First-principles data

HSE06-D3(BJ)//r²SCAN+rVV10 with a CCSD(T) cluster correction run on (101) α-cristobalite SiO₂ bearing 4.9 OCH₃ groups per nm², etch step (*O)3Si(OCH3) + HF(g) + NH3(g) → (*O)2SiF(OCH3) + *OH + NH3(g) (HF breaking the Si-O back bond, with NH3 as the proton's relay), periodic slab with a lateral area of 1.63 nm² (remark: not checked against measurements) finished: E_coads (both molecules before reaction, negative when bound) = -0.93 eV, energy of the separated products relative to the separated reactants = 0.51 eV, energy of reaction from infinitely separated reactants to surface-bound products prior to desorption = 0.03 eV